Calculated properties

When half-Heusler ScAuSn(110) surface (11.3 Å thick) is calculated with DFT (PBE) (remark: doubtful: it includes the strain energy of another functional's geometry), the surface energy is 1.26 J/m².

We ran DFT (PBEsol) on the (11-20) surface of wurtzite CdS (P63mc) (4.1 Å film) and found that its electron affinity is 3.79 eV. When CdS (P63mc) is measured, the electron affinity is 4.5 eV.

We ran EAM (force field) on PtAu (No. 123) (remark: doubtful: it relaxed to a cell whose proportions differ from the given one's by over 8%) and found that its volume is 16.0 Å³ per atom.

We ran DFT (PBEsol) on the (11-20) surface of Cd2NF (R-3m) (6.9 Å film) (remark: doubtful) and found that its density of states within about 0.2 eV of the Fermi level is 0.185 states/eV per atom.

We ran DFT (PBE) on Ga3As2Sb (No. 44) and found that its volume is 25.9 Å³ per atom.

We ran r²SCAN+D3(BJ) on a neutral zirconium vacancy in β-ZrNI (24-atom supercell) and found that its mean outward shift of the defect site's first shell of neighbours is 0.193 Å and its largest shift of a host atom is 0.210 Å.

We ran hybrid DFT (HSE06) on KNaTa2O6 (No. 123) and found that its calculated widest gap near the Fermi level is 3.661 eV and its calculated gap between filled and empty levels is 3.661 eV.

We ran r²SCAN+D3(BJ) on a neutral scandium vacancy in Sc3Al2GaN6 (No. 146) (24-atom supercell, referenced to the pure elements) (remark: doubtful: it includes the strain energy of another functional's geometry) and found that its formation energy is 10.37 eV.

We ran HSE03 on a sheet of AlGa5Se3S3 and found that its calculated widest gap near the Fermi level is 2.538 eV and its calculated gap between filled and empty levels is 2.538 eV.

We ran PET-MAD-S 1.6 (machine-learned potential) on wurtzite-derived ZnSiN2 and found that its volume is 10.3 Å³ per atom.

When Mo2Ga5 (No. 127) is calculated with DFT-LDA, the density of states within about 0.4 eV of the Fermi level is 0.499 states/eV per atom.

When CuZn3(0001) surface (No. 194) (8.6 Å thick) is calculated with DFT (PBE), the work function is 4.50 eV.